DFT results

## dissociative (e,2e) ionization of gas-phase CF3OH to OH⁺ and neutral CF3, parent molecule: trifluoromethanol
CCSD(T)//ωB97X-D3(BJ) results
thermochemical threshold Eth(0 K): 17.80 eV

## NSi2H6⁺ (rearranged structure) + TaCl4⁻ ion-pair channel of electron collisions with TaCl4(NSi2H6) in the gas phase
r2SCAN-D4//ωB97X-D3(BJ) results
remark: not checked against measurements; a ground state's spin is unsure
thermochemical threshold Eth(0 K): 8.09 eV

## the gas-phase dissociative ionization e⁻ + HfOI → HfI⁺ + O + 2 e⁻
ωB97M-V//ωB97X-D3(BJ) results
remark: not checked against measurements; spin-contaminated
thermochemical threshold Eth(0 K): 14.31 eV

## the gas-phase dissociative electron attachment e⁻ + SFBr → SF + Br⁻
ωB97M-V//ωB97X-D3(BJ) results
remark: not checked against measurements
thermochemical threshold Eth(0 K): -0.97 eV

## H atom elimination from CHF2Cl upon gas-phase electron capture to leave the CF2Cl⁻ anion
CCSD(T)//ωB97X-D3(BJ) results
remark: not checked against measurements
thermochemical threshold Eth(0 K): 2.29 eV

## gas-phase dissociative ionization e⁻ + SiH3(CH2SiMe3) → SiH2(CH2SiMe3) + H⁺ + 2 e⁻
B2GP-PLYP-D3(BJ)//ωB97X-D3(BJ) results
remark: not checked against measurements
thermochemical threshold Eth(0 K): 17.38 eV

## Rh(CO)3⁺ formation from gas-phase RhH(CO)3 (e⁻ + RhH(CO)3 → Rh(CO)3⁺ + H + 2e⁻)
CCSD(T)//ωB97X-D3(BJ) results
remark: not checked against measurements
thermochemical threshold Eth(0 K): 10.48 eV

## gas-phase negative ion formation via e⁻ + CHCl2I → CHClI + Cl⁻
CCSD(T)//ωB97X-D3(BJ) results
remark: not checked against measurements
thermochemical threshold Eth(0 K): -0.42 eV

## the gas-phase ion-pair formation e⁻ + Cu(nacnac)(NH3) → Cu(NH3)⁺ + nacnac⁻ + e⁻, nacnac: N,N'-dimethyl-2,4-pentanediiminato
B2GP-PLYP-D3(BJ)//ωB97X-D3(BJ) results
remark: not checked against measurements
thermochemical threshold Eth(0 K): 7.95 eV

## gas-phase dissociative electron attachment e⁻ + Ti(NH2)3(NMe2) → Ti(NH2)3 + NMe2⁻
r2SCAN-D4//ωB97X-D3(BJ) results
remark: not checked against measurements
thermochemical threshold Eth(0 K): 2.79 eV

## gas-phase dissociative electron attachment e⁻ + Ta(OMe) → Ta + OCH3⁻
PBE0-D3(BJ)//ωB97X-D3(BJ) results
remark: not checked against measurements; includes a large, rough spin-orbit shift; an atom's spin-orbit lowering may be too small
thermochemical threshold Eth(0 K): 2.89 eV

## the gas-phase ion-pair formation e⁻ + CHCl2Br → CHClBr⁺ + Cl⁻ + e⁻
r2SCAN-D4//ωB97X-D3(BJ) results
remark: not checked against measurements
thermochemical threshold Eth(0 K): 7.65 eV